Simulation summary

clean AlN(10-10) slab, C atom (in C4H10Al; bonded to 2 H, C and Al) of reacted AlEt3 (split into C4H10Al (on Al and N) and C2H5 (on Al)), coverage 1.08 per nm²; PBEsol ΔSCF on r2SCAN+rVV10 geometries (remark: not checked against measurements; other products may be lower); core-level C 1s binding-energy shift (relative to C bonded to 2 H, C and Al in gaseous AlEt3) -0.34 eV
ferroelectric orthorhombic hafnium oxide, Ti–N defect pair (Ti_Hf–N_O), charge +1, at a 3-fold site of O, C1 symmetry; PBEsol at r2SCAN's lattice; bond length N-O (at the defect) 1.486 Å
Ru occupying Al sites at the coincidence-lattice interface of NiAl(110) against Ta-terminated TaN(0001) (WC structure), one solute atom per 1.51 nm², matched at 13:20 surface cells, rotated by 16.1°, TaN strained by 1.5% and -0.6%; DFT-PBEsol (remark: the same calculation in r2SCAN missed its lab check; an idealized interface, with no sites tried inside the TaN; the conductor would break within itself first); Rice-Wang change in the work of separation per solute atom (negative if embrittling) (solute on the TaN fracture surface) 2.08 eV
ScF3(100) at its fivefold site, reaction Sc* + 3 F* + 3 C2H6(g) → Sc vacancy + Sc(C2H5)3(g) + 3 HF(g) at a top Sc atom (originally bonded to 5 F), 1.62 nm² cell; HSE06-D3(BJ)//r2SCAN+rVV10 (remark: r2SCAN+rVV10 missed its lab check on which materials etch; includes a rearrangement of the surface; the vacancy's form may be peculiar to r2SCAN+rVV10); overall reaction energy per atom removed 13.60 eV
a-Sn-Zn-O (Sn:Zn = 2:1) containing an H_i defect, mean over sites; DFT-r2SCAN (remark: a learned potential made the glass; not checked against measurements; some of its traps are shallow in r2SCAN, and may ionise in a larger cell); energy as a hydroxyl beside two trapped electrons less that as a hydride (charge -1) -0.97 eV
phosphosilicate glass with one P to eight Si (modelled as Si32P4O74), reaction P-O + HBr → P-Br + H-O of one molecule with one P-O bond, lowest found in a search over such bonds; rev-vdW-DF2 on r2SCAN+rVV10 geometries (remark: the same calculation in r2SCAN+rVV10 missed its lab check on reaction energies; the glass is a bond-switching model); reaction energy (from the free gas and the empty glass, negative if favourable) -0.16 eV
MFM capacitor at V = 0 (film: Pca21 Hf0.5Zr0.5O2 (001), both electrodes: W (110)), 8 cation planes thick, ordered alloy, bcc W strained to fit the film, abrupt single-domain model, polarization counted from cubic fluorite, with 1/2 N added for each outermost cation at its top interface, polarized away from the top interface; TASK on r2SCAN+rVV10 geometries (remark: not checked against measurements); out-of-plane electric field in the film (negative if it opposes the polarization) 1.8 MV/cm
anatase polymorph of TiO2 with 1 Er and 1 Ta incorporated substitutionally at Ti sites for every 16 formula units, lowest arrangement found, stress-free, space group P1; r2SCAN+rVV10 (remark: not checked against measurements); largest displacement of O from its ideal site 0.23 Å
amorphous-phase InGaZnO4, Ga atom (bonded to 4 O; 3.64 Å from the defect) at an O vacancy holding two H (charge 0; as one H on metal and a hydroxyl; the missing O was bonded to 3 In; nearest metals In at 2.0 Å, In at 2.2 Å, In at 2.3 Å, Zn at 3.0 Å and In at 3.2 Å); DFT-r2SCAN (remark: such values missed their lab check; a learned potential made the glass; includes a lasting rearrangement of the glass); quadrupole coupling C_Q of ⁷¹Ga 24.1 MHz; field-gradient asymmetry η 0.88
one Ta atom on free-standing single-layer trigonal-prismatic (1H) MoS2 with one top-face S vacancy, at 6% biaxial tensile strain; r2SCAN+rVV10 (remark: not checked against measurements); barrier to pass through the sheet from where it lands (from above) 1.29 eV; barrier to pass through the sheet from where it lands (from below) 1.29 eV
the aqueous cleavage of the Ge-Ge bond of GeH(GeH3)(OH)-GeH3 (a cluster model of germanium) by F⁻ with NH4⁺, 3 further explicit waters, etchant at 1 mol/L, its parts already together, direct path with no adduct; ωB97M-V/SMD//B3LYP-D4 (remark: this method missed its lab check); electronic energy of the reactant complex relative to the separated reactants -45.2 kJ/mol; electronic energy of the first transition state relative to the separated reactants (Ge-F forms and Ge-Ge breaks) 49.4 kJ/mol; electronic energy of the first intermediate relative to the separated reactants (with the bond broken and a new group on the center) 46.6 kJ/mol; electronic energy of the second intermediate relative to the separated reactants (with the bond broken and a new group on the center) 52.3 kJ/mol; electronic energy of the third transition state relative to the separated reactants (H transfer) 78.0 kJ/mol; electronic energy of the product complex relative to the separated reactants -12.8 kJ/mol
a-In-Ga-O (cation ratio In:Ga = 3:1), O atom (bonded to 1 In and 3 Ga; 3.38 Å from the defect) at an O vacancy (charge 0; the missing O was bonded to 3 In and 1 Ga; nearest metals In at 1.8 Å, In at 2.0 Å, Ga at 2.1 Å, In at 2.7 Å and Ga at 3.7 Å); HSE06 on r2SCAN geometries (remark: such values missed their lab check; a learned potential made the glass; it may ionize in a larger cell); quadrupole coupling C_Q of ¹⁷O 3.17 MHz
cubic gallium phosphide (GaP) (F-43m), O on P's site at the Ga core of the 30° Shockley partial, Burgers vector 1/6⟨112⟩, line along ⟨110⟩, glide plane (111), core structure: glide set, with its core atoms paired along the line, one defect per 15.4 Å of line; DFT-r2SCAN (remark: this method missed its lab check in Si; includes the potential of a charged line, which depends on the cell); binding energy to the dislocation (positive if they attract, Fermi level 0.42 eV above the valence band) 0.86 eV; binding energy to the dislocation (positive if they attract, Fermi level 1.47 eV above the valence band) 0.79 eV
CoCp2 adsorbed on bare W(110), coverage 0.88 per nm², intact; r2SCAN+rVV10 (remark: partly dissociated, with a bond stretched by over 18%); net Bader charge on the adsorbate -2.31 e; magnitude of the adsorbate's Hirshfeld spin moment 1.07 μB
H interstitial near the a-Al2O3/β-Ga2O3(-201) interface, 0.2 Å into the β-Ga2O3 from interface 1, bonded to 1 O at charge +1, bonded to 3 Al at charge -1; DFT-HSE06 (remark: one site in one model); net spin moment (charge state 0) 1 μB; intrinsic atomic orbital (IAO) charge of the H atom (charge state 0) 0.05 e; largest Hirshfeld spin of one atom, on H (charge state 0) 0.30 μB
B at an W site in a-W36Si14N50, mean over sites; RPBE on r2SCAN geometries (remark: not checked against measurements; a learned potential made the glass); substitution energy (against bulk B and bulk W) -0.36 eV
reaction Co(iPr-amd)2(g) + 24 H2O(g) → Co(s) + 12 CO2(g) + 4 HCN(g) + 39 H2(g), iPr-amd: N,N'-diisopropylacetamidinate; r2SCAN+rVV10//rev-vdW-DF2 (remark: this method missed its lab check, putting depositions too far uphill); electronic reaction energy 25.66 eV; reaction free energy with each gas at 1 bar (200 °C) 1.15 eV; reaction free energy with each gas at 1 bar (300 °C) -2.39 eV; reaction free energy with each gas at 1 bar (400 °C) -6.03 eV
(0001) surface of GaN, three quarters of its topmost gallium atoms capped by NH2 and the remainder by NH3, following adsorption of 3.8 HCl per square nanometer, removal of one surface atom as NH3(g), 1.05 nm² cell; HSE06//r2SCAN+rVV10 (remark: not checked against measurements; a rebuilt layer, which a real surface needn't reach; an upper bound; the polar slab has an unscreened field); removal energy (at the easiest site found, with any ligands taken from the surface) 0.50 eV
bare C54-TiSi2(001), surface Ti atom (bonded to 7 Si, and to N of the adsorbate; 0.2 Å above the adsorbate-free surface's top heavy atom) beside reacted HfCp(NMe2)3 (split into C6H18HfN3 (on Si and Ti) and C5H5 (on Ti)), coverage 0.64 per nm²; RPBE ΔSCF on r2SCAN+rVV10 geometries (remark: its lab check passed, but had no case like this; the thin slab distorts; the surface is metastable, as it has a lower form; its calibration, in a metal, may not carry over; other products may be lower); core-level Ti 2p3/2 binding energy (from the Fermi level, calibrated to one measured line) 454.03 eV
an O vacancy with added 2 F near the interface of HfO2 on GaN(0001), 0.8 Å into the amorphous HfO2 from interface 1, the Ga face, (0001), of GaN against HfO2; HISS (remark: one site in one model; shallow levels aren't counted; includes a wider rearrangement of the stack); stable charge across the gap of GaN 0.00 e
bare (111)-oriented Ir, band of the skeletal bend at CH bonded to two C and Co (mixed with the bend of CH bonded to two C and Co; the higher in wavenumber of 2 such; one mode per cell) at the reacting site after the step CoCp(CO)2 → Co(C5H5)(CO)* + CO*, 1.0 nm² cell; rev-vdW-DF2 (remark: not checked against measurements; the product may have lower forms); infrared intensity (per cell, field normal to the surface) 0.1 km/mol
4H-silicon carbide, Mg–As defect pair (Mg_Si–As_Si), 4H polytype, charge +1, spin 1, on the hexagonal site of Si and the quasi-cubic site of Si, about Cs symmetry, nucleus: Si with 4 C at 1.85 to 1.88 Å, 1.85 Å from the atom with the most spin, mean of 2 alike; PBEsol on HSE06 geometries (remark: the isotropic part lacks core polarization); isotropic ²⁹Si hyperfine coupling a 8.27 MHz; axial ²⁹Si hyperfine coupling b (A∥ = a + 2b) -0.36 MHz
single-layer MoS2, one impact of a neutral 25 eV F atom, incident along the normal, on a line that passes 1.44 Å from S at the top and 1.89 Å from S at the top, slab at 0 K, depths below the host's highest atom, negative above it; r2SCAN molecular dynamics (remark: one trajectory, not a mean); distance from the projectile to its nearest atom (at 0.6 fs) 3.24 Å; distance from the projectile to its nearest atom (at 4.5 fs) 2.69 Å; distance from the projectile to its nearest atom (at 8.4 fs) 2.18 Å; distance from the projectile to its nearest atom (at 12.3 fs) 1.74 Å; distance from the projectile to its nearest atom (at 16.3 fs) 1.45 Å; distance from the projectile to its nearest atom (at 20.8 fs) 1.49 Å
MoN (Pnma), F trapped at a vacancy of N, F next to 6 Mo and 2 N; PBEsol on rescaled r2SCAN geometries (remark: not checked against measurements); binding energy of interstitial F to the vacancy (positive if they attract, without zero-point energy) 3.78 eV; binding energy of interstitial F to the vacancy (positive if they attract, with zero-point energy from r2SCAN) 3.82 eV